Al4PtNiCo2 (space group Pmm2) was studied in r2SCAN (remark: doubtful; without LO-TO splitting), where its highest phonon wavenumber at q = 0 (without LO–TO splitting) equals 376 cm^-1.

Within rev-vdW-DF2, TaW3S8 (space group P-6m2) is found to have a ΔEf of -1.01 eV/atom.

MnCuKCl6 (space group P312) was studied in MACE-MPA-0 (machine-learned potential), where its atomic volume equals 27.3 Å3/atom.

Within PBEsol, Zr2Cr2CN3 (space group Imm2) is found to have a mean density of states in a window of roughly ±0.2 eV centred on EF of 0.469 states/eV per atom, a spin polarisation near the Fermi level of -20.79 % and a largest atomic spin magnetic moment of 0.542 μ_B.

Within r2SCAN, Hf2GaN (space group R3m) is found to have a mean density of states in a window of roughly ±0.2 eV centred on EF of 0.323 states/eV per atom and an avg. Fermi velocity vF of 5.633 10⁵ m/s.

In2ZnMg (space group R-3m) was studied in PBEsol (remark: doubtful), where its avg. Fermi velocity vF equals 11.41 10⁵ m/s.

SnPt6Co (space group P4/mmm) was studied in PET-OMat-S (machine-learned potential) (remark: without LO-TO splitting), where its highest phonon wavenumber at q = 0 (without LO–TO splitting) equals 185 cm^-1.

Cu4NiU (space group F-43m) was studied in MACE-MPA-0 (machine-learned potential) (remark: without LO-TO splitting), where its highest phonon wavenumber at q = 0 (without LO–TO splitting) equals 310 cm^-1.

Within BEEF-vdW, Ga2Cu3Pd3 (space group Pmmm) is found to have a calculated band gap of 0.00 eV.

Within optB88-vdW, Al3Ir6Y2B (space group P-6m2) is found to have a mean density of states in a window of roughly ±0.4 eV centred on EF of 0.487 states/eV per atom.

Within HISS, Cu3AgRu2 (space group Amm2) is found to have a mean density of states in a window of roughly ±0.2 eV centred on EF of 0.493 states/eV per atom.

Y2LaCaTe4 (space group P2/m) was studied in r2SCAN, where its d_min(Y–first shell) equals 3.077 Å and its largest Y–ligand distance in the first coordination shell equals 3.134 Å.